Calculated properties

formula & symmetry & functional & remark & result \\
\hline
Cu$_{5}$PtNi$_{2}$ & I4/mmm & EAM (force field) & - & C$_{44}$ 94.17 GPa; VRH Poisson's ratio 0.321; longitudinal sound speed in the polycrystalline material 4.632 km/s; S-wave velocity of the polycrystalline material 2.377 km/s; Θ$_{D}$ (elastic) 350.8 K \\
KVSe$_{2}$ & P6$_{3}$/mmc & MACE-MPA-0 (machine-learned potential) & - & C$_{44}$ 24.54 GPa; VRH Poisson's ratio 0.247; longitudinal sound speed in the polycrystalline material 4.177 km/s; S-wave velocity of the polycrystalline material 2.423 km/s; Θ$_{D}$ (elastic) 280.4 K \\
BaSrPb & P4/nmm & DFT (PBEsol) & - & C$_{44}$ 9.94 GPa; VRH Poisson's ratio 0.268; longitudinal sound speed in the polycrystalline material 2.604 km/s; S-wave velocity of the polycrystalline material 1.466 km/s; Θ$_{D}$ (elastic) 140.0 K \\
MnCN2 & P63/mmc & HISS & not the ground state & C$_{44}$ 11.84 GPa; max. atomic spin moment m$_{s}$ 4.515 μ_B; VRH Poisson's ratio 0.367 \\
Mn2Ta5 & I4/mmm & MACE-MPA-0 (machine-learned potential) & - & C$_{44}$ 33.71 GPa; VRH Poisson's ratio 0.399; longitudinal sound speed in the polycrystalline material 4.188 km/s; S-wave velocity of the polycrystalline material 1.714 km/s; Θ$_{D}$ (elastic) 227.8 K \\
Na$_{2}$AgF$_{3}$ & P$\bar{3}$m1 & PET-MAD-S 1.6+D3(BJ) (machine-learned potential) & - & C$_{44}$ 8.96 GPa; VRH Poisson's ratio 0.386 \\
MoPt$_{5}$Cu$_{4}$ & P4/mmm & EAM (force field) & - & C$_{44}$ 76.82 GPa; VRH Poisson's ratio 0.383; longitudinal sound speed in the polycrystalline material 3.984 km/s; S-wave velocity of the polycrystalline material 1.737 km/s; Θ$_{D}$ (elastic) 245.9 K \\
PrPtPdGa & P63mc & PET-OMat-S (machine-learned potential) & - & C$_{44}$ 30.18 GPa; VRH Poisson's ratio 0.346; longitudinal sound speed in the polycrystalline material 3.666 km/s; S-wave velocity of the polycrystalline material 1.777 km/s; Θ$_{D}$ (elastic) 217.1 K \\